First-principles data

* (010)-oriented CoNiTe<sub>4</sub> surface in #12, 3.8 Å film: AM05 (remark: doubtful: it includes the strain energy of another functional's geometry) surface energy 0.61 J/m²
* RbKAuP in Amm2, neutral Au vacancy, 32-atom cell, from the pure elements: PBEsol (remark: doubtful) formation energy 1.80 eV